| Formula | Symmetry | System | Theory | Remark | Result |
|---|---|---|---|---|---|
| Sc2Rh3Bi2 | I4/mmm | (001) surface | r2SCAN | on (001), O nearest to Bi, H to Rh | barrier to splitting gaseous H2O in r2SCAN 2.00 eV; barrier to splitting adsorbed H2O in r2SCAN 2.11 eV; transition-state energy for splitting H2O in r2SCAN 2.00 eV; energy of H2O's fragments side by side in r2SCAN 1.84 eV |
| iron nickel silicide (FeNi3Si8) | Pm-3m | (1 1 1)-oriented surface | r2SCAN | on (111), O next to Si, H to Ni | barrier to splitting gaseous H2O in r2SCAN 0.22 eV; barrier to splitting adsorbed H2O in r2SCAN 0.47 eV; transition-state energy for splitting H2O in r2SCAN 0.22 eV |
| CrB-type ScSi (0 1 0) surface | - | - | r2SCAN | on (010), with the saddle 0.26 eV below the gas | barrier to splitting gaseous H2O in r2SCAN 0.00 eV |
| Co-Ni compound Co2Ni9 | Cmcm | (0 1 0)-oriented surface | r2SCAN | on (010), next to Co | barrier to splitting gaseous H2O in r2SCAN 0.33 eV; barrier to splitting adsorbed H2O in r2SCAN 0.81 eV; transition-state energy for splitting H2O in r2SCAN 0.33 eV; energy of H2O's fragments side by side in r2SCAN -0.73 eV |
| Ir2CuB | P63/mmc | (0001) surface | r2SCAN | on the Ir side of (0001), next to Ir | barrier to splitting gaseous H2O in r2SCAN 0.31 eV; barrier to splitting adsorbed H2O in r2SCAN 0.79 eV; transition-state energy for splitting H2O in r2SCAN 0.31 eV; energy of H2O's fragments side by side in r2SCAN -0.43 eV |
| VRhIr2Pt2 | C2/m | (001) surface | r2SCAN | on (001), next to Pt | barrier to splitting gaseous H2O in r2SCAN 0.83 eV; barrier to splitting adsorbed H2O in r2SCAN 1.15 eV; transition-state energy for splitting H2O in r2SCAN 0.83 eV; energy of H2O's fragments side by side in r2SCAN 0.66 eV |
| Ni6OsPt8Zn | I4/mmm | (111) surface | r2SCAN | on (111), O next to Ni, H to Pt | barrier to splitting gaseous H2O in r2SCAN 0.14 eV; barrier to splitting adsorbed H2O in r2SCAN 0.75 eV; transition-state energy for splitting H2O in r2SCAN 0.14 eV; energy of H2O's fragments side by side in r2SCAN -0.25 eV |
| Ta2RuAu | P4/nmm | (001) surface | r2SCAN | on (001), next to Au | barrier to splitting gaseous H2O in r2SCAN 1.28 eV; barrier to splitting adsorbed H2O in r2SCAN 1.52 eV; transition-state energy for splitting H2O in r2SCAN 1.28 eV; energy of H2O's fragments side by side in r2SCAN 0.80 eV |
| ReB2-type RuB2 | P63/mmc | (10-10) surface | r2SCAN | on (10−10), with the saddle 0.29 eV below the gas | barrier to splitting gaseous H2O in r2SCAN 0.00 eV |
| Ta3Au2C2 | P-3m1 | (0001) surface | r2SCAN | on (0001), next to Au | barrier to splitting gaseous H2O in r2SCAN 1.25 eV; barrier to splitting adsorbed H2O in r2SCAN 1.55 eV; transition-state energy for splitting H2O in r2SCAN 1.25 eV; energy of H2O's fragments side by side in r2SCAN 0.73 eV |
| Fe2Co3NiGaSi (0 1 0) surface | Pmn2_1 | - | r2SCAN | on (010), O next to Fe, H to Co, Fe and Ni | barrier to splitting gaseous H2O in r2SCAN 0.23 eV; barrier to splitting adsorbed H2O in r2SCAN 0.74 eV; transition-state energy for splitting H2O in r2SCAN 0.23 eV |
| Pt-Al compound Pt9Al | P-1 | (1 0 -2)-oriented surface | r2SCAN | on (10−2), with the saddle 0.31 eV below the gas | barrier to splitting gaseous H2O in r2SCAN 0.00 eV |
| Pd-Tl compound Pd13Tl3 | Amm2 | (0 1 1)-oriented surface | r2SCAN | on the Pd3Tl side of (011), next to Pd | barrier to splitting gaseous H2O in r2SCAN 0.57 eV; barrier to splitting adsorbed H2O in r2SCAN 1.05 eV; transition-state energy for splitting H2O in r2SCAN 0.57 eV; energy of H2O's fragments side by side in r2SCAN -0.14 eV |
| Pd-Tl compound PdTl2 | I4/mcm | (1 1 0)-oriented surface | r2SCAN | on the second side of (110), O next to Pd and Tl, H to Pd | barrier to splitting gaseous H2O in r2SCAN 1.00 eV; barrier to splitting adsorbed H2O in r2SCAN 1.24 eV; transition-state energy for splitting H2O in r2SCAN 1.00 eV |
| Pb5Bi21MnThTe20Se4S4 (0 0 1) surface | Cm | - | r2SCAN | on the S side of (001), O next to Th, H to S | barrier to splitting gaseous H2O in r2SCAN 0.03 eV; barrier to splitting adsorbed H2O in r2SCAN 0.73 eV; transition-state energy for splitting H2O in r2SCAN 0.03 eV; energy of H2O's fragments side by side in r2SCAN -0.18 eV |
| Nb-Ag-Bi compound Nb6AgBi | Cmcm | (0 1 0)-oriented surface | r2SCAN | on (010), O next to Ag, H to Ag and Nb | barrier to splitting gaseous H2O in r2SCAN 1.74 eV; barrier to splitting adsorbed H2O in r2SCAN 2.05 eV; transition-state energy for splitting H2O in r2SCAN 1.74 eV |
| Rh2Ir2Si3As (1 0 0) surface | Pc | - | r2SCAN | on the Si side of (100), with the saddle 0.50 eV below the gas | barrier to splitting gaseous H2O in r2SCAN 0.00 eV |
| RuIrSiP | P21/c | (100) surface | r2SCAN | on (100), O next to Ru, H to P | barrier to splitting gaseous H2O in r2SCAN 0.58 eV; barrier to splitting adsorbed H2O in r2SCAN 0.85 eV; transition-state energy for splitting H2O in r2SCAN 0.58 eV |
| Pt-Cd compound PtCd4 | Im-3m | (2 1 1)-oriented surface | r2SCAN | on (211), with the saddle 0.02 eV below the gas | barrier to splitting gaseous H2O in r2SCAN 0.00 eV |
| Hf6C2N5 (0001) surface | P-3m1 | - | r2SCAN | on (0001), O next to Hf, H to Hf and N | barrier to splitting gaseous H2O in r2SCAN 0.25 eV; barrier to splitting adsorbed H2O in r2SCAN 0.57 eV; transition-state energy for splitting H2O in r2SCAN 0.25 eV |
| vanadium gold carbide (V36Au12C25) | P31m | (0001)-oriented surface | r2SCAN | on the second side of (0001), next to Au | barrier to splitting gaseous H2O in r2SCAN 1.74 eV; barrier to splitting adsorbed H2O in r2SCAN 1.99 eV; transition-state energy for splitting H2O in r2SCAN 1.74 eV; energy of H2O's fragments side by side in r2SCAN 1.30 eV |
| W2Si | I4/mcm | (211) surface | r2SCAN | on (211), with the saddle 0.54 eV below the gas | barrier to splitting gaseous H2O in r2SCAN 0.00 eV |
| tantalum nickel platinum telluride (TaNi5PtTe2) | C2/m | (1 0 0)-oriented surface | r2SCAN | on (100), next to Pt | barrier to splitting gaseous H2O in r2SCAN 1.13 eV; barrier to splitting adsorbed H2O in r2SCAN 1.29 eV; transition-state energy for splitting H2O in r2SCAN 1.13 eV; energy of H2O's fragments side by side in r2SCAN 0.64 eV |
| W6GaSi | Pmma | (001) surface | r2SCAN | on (001), O next to Si, H to Ga | barrier to splitting gaseous H2O in r2SCAN 0.06 eV; barrier to splitting adsorbed H2O in r2SCAN 0.44 eV; transition-state energy for splitting H2O in r2SCAN 0.06 eV; energy of H2O's fragments side by side in r2SCAN -1.67 eV |